Within HSE, Zn_Hf defect near the interface between amorphous HfO₂ and the amorphous In₃GaZn₂O₈ beneath it (2.0 Å into the amorphous HfO2 from interface 1, at a site bonded to 8 O) (remark: one site in one model) is found to have a net spin magnetic moment in charge state 0 of 0.00 Bohr magnetons, a distance from the Zn atom to its nearest bonded neighbor, O, in the 0 charge state of 1.901 angstrom and an IAO charge of the Zn atom, charge state 0 of 1.51 e.

Within r²SCAN, an In atom (bonded to 6 O at 2.12 to 2.34 Å) in amorphous In-Ga-O with In:Ga = 2:1 (defect-free, quenched sample 8) (remark: such values missed their lab check, which had only other elements; a learned potential made the glass) is found to have a C_Q(¹¹⁵In) of -218 MHz and a quadrupole asymmetry parameter η of 0.31.

Within HSE, N replacing O in monoclinic zirconia in P2₁/c (on the O site with 3 Zr neighbours at a mean 2.09 Å, net spin 1 μB at charge +2 and 0 μB at charge +1, in a metastable form at charge +2) (remark: one charge is never the lowest (negative U)) is found to have a configuration coordinate displacement ΔQ for the +2/+1 transition of 2.13 amu^½ Å and a ΔR_max between charge states +2 and +1 of 0.16 angstrom.

the third transition state in the aqueous cleavage of the Ge-Si bond of GeH2(OH)-SiH3 (a cluster model of SiGe) by OH⁻ with N(CH3)4⁺ (3 further explicit waters, etchant at 1 mol/L, its parts already together, associative path; at this point: H transfer) was studied in ωB97M-V/SMD//B3LYP-D4, where its intrinsic atomic orbital (IAO) charge on the Ge center equals 1.13 e and its net atomic charge of the leaving Si from IAO population analysis equals 0.01 e.

Within r²SCAN+rVV10 on rev-vdW-DF2 geometries, an ordered monolayer of the thiol C12H23F3S (R-SH → RS* + H*, R = 12,12,12-trifluorododecyl, H* on a surface anion) on bare AlN(10-10) (3.24 molecules per nm², 1 per cell) (remark: not checked against measurements) is found to have a reaction energy per molecule relative to the uncoated surface and gas-phase molecules (negative = favorable) of -4.13 eV.

Ca replacing Al next to F replacing O in α-alumina in R3̄c (charge +2, spin 1, about C1 symmetry, nucleus: O with 3 Al at 1.86 to 1.96 Å, 1 O at 2.13 Å and 1 Ca at 2.14 Å, 2.13 Å from the atom with the most spin, mean of 2 alike) was studied in r²SCAN on HSE06 geometries (remark: in a test radical the isotropic part was over 25% off the all-electron value), where its ¹⁷O isotropic hyperfine coupling constant equals -40.3 MHz and its axial component of the ¹⁷O hyperfine tensor, (A∥ − A_iso)/2 equals -33.9 MHz.

Within GGA-PBEsol, Ba-alloyed rock-salt CaO containing 8 Ba in place of Ca per 16 formula units (one quasi-random cell, stress-free, space group P1, pseudocubic axes a ≤ b ≤ c, single domain at 0 K and fixed strain) (remark: not checked against measurements; the field probably drives it into or near another form) is found to have a large-signal εr (E ∥ b, ±1 MV/cm) of 61.2, a field-induced polarization at 1 MV/cm along the b axis, for the stiffer field polarity of 2.53 μC/cm², an energy-storage density W at E = 1 MV/cm (E ∥ b, stiffer polarity) of 1.22 J/cm³, an induced polarization along b at 1 MV/cm for the field polarity with the larger response of 8.14 μC/cm² and an energy storage density at 1 MV/cm along b, in the softer direction of 4.79 J/cm³.

Within r²SCAN, interstitial Ar diffusion in titanium carbide (TiC) in Fm3̄m (at rest Ar takes a site of C and pushes that atom out, at the highest saddle for diffusion in three dimensions, Ar next to 3 Ti and 4 C, host C displaced off the lattice sites) is found to have a lower Ar vibrational frequency ħω normal to the jump path in a rigid host lattice of 29 meV and a vibrational quantum of Ar for the higher of two modes orthogonal to the reaction coordinate (rigid host) of 69 meV.

A surface O atom (bonded to 2 Hf, and to Al of the adsorbate; 0.2 Å below the adsorbate-free surface's top heavy atom) beside the adsorbed product of the step O-H* + AlCl3 → O-AlCl2* + HCl on hydroxylated monoclinic HfO₂ (001) facet with 7.6 μ-OH groups per nm² (coverage 0.95 per nm²) was studied in r²SCAN+rVV10 (remark: the product may have lower forms), where its shortest O–Hf bond length equals 2.04 angstrom, its d_max(O–Hf) equals 2.15 angstrom and its O–Al(ads) bond length equals 1.81 angstrom.

Within rev-vdW-DF2, the dissociation of adsorbed Al(CH₃)F₂ into adsorbed Al(CH₃)F and F on Rh(100) (remark: this method missed its lab check) is found to have an activation energy (Ea) relative to the adsorbed reactant state of 0.85 eV and a transition-state energy relative to the gas-phase reactant of -0.38 eV.

The reaction Si-H* + Zr(NEtMe)4 → Si-Zr(NEtMe)3* + HNEtMe (ligand exchange on a hydrogen-ended surface) on Si(100)-2×1 fully terminated by H–Si–Si–H dimers (1.18 nm² cell) was studied in r²SCAN+rVV10 (remark: not checked against measurements; the saddle covers only part of the step), where its effective activation barrier E_eff (maximum height of any state above any preceding state, desorption included) equals 0.56 eV.

ZrF₃-NH₂ in an aqueous medium (before any attack on the bond shown by the dash) was studied in ωB97M-V/SMD//B3LYP-D4, where its WBI of the Zr–N bond to the leaving group equals 1.03, its intrinsic atomic orbital (IAO) charge on the Zr center equals 2.00 e, its net atomic charge of the leaving N from IAO population analysis equals -0.97 e, its E_HOMO equals -9.881 eV and its LUMO energy (may be a diffuse state) equals 0.636 eV.

V_N near the Al₀.₅Ga₀.₅N/GaN(0001) interface, with the Al₀.₅Ga₀.₅N pseudomorphic (3.5 Å into the Al0.5Ga0.5N from interface 1, the Ga face, (0001), of GaN against Al0.5Ga0.5N, at a site bonded to 2 Al + 2 Ga) was studied in TASK (remark: one site in one model; the same calculation in HSE06 missed its lab check), where its thermodynamic charge transition level ε(+3/+1) referenced to the GaN valence band maximum equals 0.15 eV and its thermodynamic charge transition level ε(+1/0) referenced to the GaN valence band maximum equals 2.90 eV.

Within PBEsol on rescaled r²SCAN geometries, decohesion at a (111) layer of cadmium atoms substituting for iridium in iridium (Ir) in Fm3̄m (3.91 Cd per nm² or 1 per 4 primitive cells of the plane, neutral cell, cut between atomic planes 2.22 Å apart) (remark: the same calculation in r2SCAN missed its lab check) is found to have a relaxed ΔW_sep per Cd atom (bulk-to-surface E_seg, negative if embrittling) of -1.50 eV and a change in relaxed work of separation ΔW_sep/W_sep,0 relative to the pure crystal of -17.8 %.

Within r²SCAN, an N vacancy with added F near the interface of Al2O3 on Al0.25Ga0.75N(0001) (1.5 Å into the Al0.25Ga0.75N from interface 1, the Ga face, (0001), of Al0.25Ga0.75N against Al2O3) (remark: one site in one model; the defect moves or rebonds away from this site; not checked against measurements) is found to have a detachment energy of fluorine as a free atom, with the charge state staying at +2 of 4.75 eV, a detachment energy of fluorine as a free atom, with the charge state staying at +1 of 3.59 eV, a binding energy relative to an isolated F atom with the Fermi level at midgap of Al₀.₂₅Ga₀.₇₅N (positive = bound) of 4.34 eV and a binding energy with respect to free atomic fluorine for a Fermi level at the Al₀.₂₅Ga₀.₇₅N conduction-band edge (positive means favourable) of 4.87 eV.

Within r²SCAN, He at a vacancy trap on the Si sublattice of titanium monosilicide (TiSi) in Pnma (He next to 3 Ti) is found to have a minimum He-Ti distance of 1.87 angstrom and a d(He–V_Si) with the vacancy at the nearest ideal Si site of 0.89 angstrom.

Within PBEsol (partly with r²SCAN force constants) + T-matrix and Boltzmann transport, Br on O's site in beta-Ga2O3 in C2/m (threefold (two octahedral Ga neighbors) O site, charge +1, no free-carrier scattering, averaged over directions) (remark: the same calculation in r2SCAN missed its lab check on dopants that give free carriers; the defect's scattering is probably a little low) is found to have a 300 K lattice thermal conductivity at a defect density of 1E17 cm-3 of 17.0 W m⁻¹ K⁻¹, a lattice component of the thermal conductivity at 300 K with 1 × 10¹⁸ defects per cm³ of 16.9 W m⁻¹ K⁻¹, a lattice thermal conductivity κl (300 K, 1e19 defects/cm³) of 16.5 W m⁻¹ K⁻¹, a phonon thermal conductivity at 300 K and a defect density of 1 × 10²⁰ cm⁻³ of 13.8 W m⁻¹ K⁻¹ and a lattice thermal conductivity κL (300 K, 1e21 defects/cm³) of 7.85 W m⁻¹ K⁻¹.

An O atom (neighbours Ga at 1.85 Å (which has 4 O), Ga at 1.86 Å (3 O), Ga at 1.89 Å (4 O); 2.87 Å from the defect) at an O vacancy holding one H (charge 0; as H on metal; the missing O was bonded to 3 Ga; nearest metals Ga at 1.6 Å, Ga at 1.7 Å, Ga at 2.3 Å, Ga at 3.3 Å and Ga at 3.4 Å) in amorphous Ga-Zn-O with Ga:Zn = 5:1 was studied in r²SCAN (remark: not checked against measurements; a learned potential made the glass; this form is never the stable one in HSE06), where its ¹⁷O Fermi contact term equals -51.5 MHz, its principal ¹⁷O hyperfine coupling constant of smallest magnitude equals -46.4 MHz, its intermediate-magnitude ¹⁷O A-tensor principal component equals -46.7 MHz and its oxygen-17 principal hyperfine parameter A of largest magnitude equals -61.6 MHz.

Within HSE06 on r²SCAN+rVV10 geometries, o-ZrO₂ (Pca2_1) anion-doped with Se on 1.56% of the anion sublattice (stress-free, Zr32O63Se cell, uniform polarization reversal with oxygen crossing the cation planes, through Pbcm) is found to have a theoretical energy band gap (at the transition state) of 4.15 eV.

The band of the symmetric C-H stretch of CH3 bonded to N (2 modes per cell) at the reacting site before the step O-H* + O-SiMe2(NMe2)* → (O)2SiMe2* + HNMe2 (earlier: SiMe2(NMe2)2 binds at O-H and loses NMe2 as HNMe2) on amorphous InGaZnO₄ slab bearing 6.9 OH per square nanometer of surface (1.2 nm² cell) was studied in rev-vdW-DF2 (remark: not checked against measurements; one small patch, and a learned potential made the glass), where its IR intensity per cell from the dynamic dipole normal to the surface equals 26 km/mol.

zirconium-doped cubic SrTiO₃ (space group Pm-3m), 6.25% Ti-site substitution, 1.0×10²¹ cm⁻³ (periodic array of neutral dopants, at the undoped r2SCAN lattice, no spin-orbit coupling) was studied in LAK on r²SCAN geometries (remark: not checked against measurements; forms that distort the whole host were lower), where its dopant scattering strength for electrons 0.09 eV from the band edge at scattering vector 0.80 Å⁻¹, as rms matrix element times cell volume equals 69 eV Å³.

the gas-phase ion-pair formation e⁻ + InCl3(OMe2) → InCl3⁻ + Me2O⁺ + e⁻ was studied in CCSD(T)//ωB97X-D3(BJ) (remark: not checked against measurements), where its thermodynamic energy threshold E_thr at 0 K equals 8.60 eV.

A Zn atom (with a share of the trapped electrons; neighbours O at 1.95 and 2.05 Å; H at 1.69 Å; nearest metal In at 2.54 Å; 1.69 Å from the defect) at an O vacancy with one H 2.2 Å away (charge -1; as H on metal; the missing O was bonded to 2 In and 1 Zn; the metals nearest to the vacant site are Zn at 1.7 Å, In at 2.0 Å, In at 2.4 Å, Zn at 2.9 Å and Ga at 3.5 Å) in amorphous mixed oxide of indium, gallium and zinc in the atomic proportions 2:1:2 was studied in r²SCAN (remark: such values missed their lab check; a learned potential made the glass; metals trap two of the electrons, and in HSE06 such forms are almost never as stable as charge +1; the sign means little, as η is near 1), where its ⁶⁷Zn quadrupole coupling constant (C_Q) equals -13.5 MHz and its quadrupole asymmetry parameter η equals 0.95.

a Ga dangling bond (backed by three As) near the interface of Al2O3 on In0.5Ga0.5As(110) (1.2 Å into the In0.5Ga0.5As from interface 1, the upper (110) face of In0.5Ga0.5As against Al2O3, total charge 0, reaction: Ga-H + H2O → Ga-OH + H2) was studied in HISS (remark: one path at one site in one model; the products have a lower arrangement; not checked against measurements), where its final-state energy minus the summed energies of the separate neutral passivated site and gas-phase H₂O molecule equals -0.35 eV.

Within r²SCAN, an ordered alloy with scandium at a site fraction x = 1/8 on the titanium sublattice of titanium nitride (TiN) in Fm3̄m (neutral Ti7ScN8 cell of symmetry Fm-3m, in tension along [100], other stresses relaxed) is found to have a tensile Cauchy stress σ at a strain of 1% of 5.21 GPa, a tensile Cauchy stress σ at a strain of 2.5% of 11.8 GPa, a tensile Cauchy stress σ at a strain of 5% of 20.3 GPa, a tensile Cauchy stress σ at a strain of 7.5% of 26.5 GPa, a tensile Cauchy stress σ at a strain of 10% of 30.6 GPa and a tensile Cauchy stress σ at a strain of 12.5% of 32.7 GPa.

A Zn atom (bonded to 5 O at 1.97 to 2.33 Å) in amorphous In-Zn-O with In:Zn = 1:5 (defect-free, quenched sample 3) was studied in r²SCAN (remark: such values missed their lab check; a learned potential made the glass), where its ⁶⁷Zn quadrupole coupling constant (C_Q) equals 32.4 MHz and its quadrupole asymmetry parameter η equals 0.31.

Within r²SCAN+rVV10//rev-vdW-DF2, titanium–ligand bond scission Ti(CH₃CH(CH₃)O)* → Ti* + CH₃CH(CH₃)O* on Si/Ti-terminated Ti₅Si₃(0001) (remark: this method puts whole depositions too far uphill; run without spin, with rev-vdW-DF2's change with spin added; the program warned about an electronic state) is found to have a reaction energy with each species adsorbed separately of -0.48 eV.

Hf replacing Ru in RuTi in Pm3̄m was studied in r²SCAN (remark: not checked against measurements; may not be converged with the cell's size), where its Hf impurity formation energy, referenced to bulk Hf and bulk Ru equals 3.06 eV.

Within r²SCAN, an In atom (bonded to 6 O; 3.60 Å from the defect) at an O vacancy holding one H (charge +1; as H on metal; the missing O was bonded to 1 In, 2 Ga and 1 Zn; nearest metals Ga at 1.8 Å, Zn at 1.8 Å, In at 2.2 Å, Ga at 2.9 Å and In at 3.7 Å) in amorphous mixed oxide of indium, gallium and zinc in the atomic proportions 2:1:1 (remark: not checked against measurements; a learned potential made the glass; without the cell's charged background, about 0.2 eV higher per unit of positive charge; with the core hole its sign may differ) is found to have a ΔEB(In 1s, initial state) with respect to the pristine-film In average of -0.11 eV and an initial-state ΔBE(In 1s) vs. the same atom without the defect of -0.29 eV.

Within HSE06 on r²SCAN+rVV10 geometries, rock salt AlN with Mg on 8.33% of the cation sites and V on 4.17% of the cation sites (stress-free, one quasi-random Al42Mg4V2N48 cell) (remark: the same calculation in r2SCAN+rVV10 missed its lab check) is found to have a ΔE relative to wurtzite of 264.3 meV per formula unit.

Within LAK on r²SCAN geometries, Sn-doped BAs (F-43m, 6.25% of B sites substituted, 2.3×10²¹ cm⁻³) (periodic array of neutral dopants, at the undoped r2SCAN lattice, no spin-orbit coupling) (remark: not checked against measurements; the Fermi level is uncertain) is found to have a Fermi level position above the CBM of 0.432 eV.

Within r²SCAN+rVV10, Hf₀.₅Zr₀.₅O₂:(Gd,F) in the polar Pca2₁ phase, 12.5% cation-site Gd and 6.25% anion-site F (stress-free, one quasi-random Hf14Zr14Gd4O60F4 cell, uniform polarization reversal with oxygen crossing the cation planes, through Pbcm) (remark: not checked against measurements) is found to have a polarisation switching barrier of 135.9 meV per formula unit, an energy difference between the reversed and initial states at fixed dopant positions of 1.8 meV per formula unit and a half the switched polarization along c of 64.0 μC/cm².